r2SCAN run on TlGaO₃ (space group C2/m) (remark: no self-trapped carrier was found) finished: self-trapping energy EST for electrons = 0.00 eV